{"formula": "amorphous Al2O3 surface with an OH density of 7.2 nm⁻²", "case": "reaction Mo(CO)6 → Mo(CO)5* + CO at a full inhibitor layer of pivalic acid (bound by tBuCOOH + OH* → C5H9O2* + H2O; 3.6 per nm²), 1.11 nm² cell, gas at 10 Pa", "xc": "transition-state theory on HSE06-D3(BJ)//r2SCAN+rVV10", "remark": "not checked against measurements; from a constrained structure, not a true saddle; one patch of a glass that a learned potential made; the slab has a lower form; with estimated vibrations", "log k (base 10, k in s⁻¹) for the surface reaction from the adsorbed state at 250 °C": -47.8}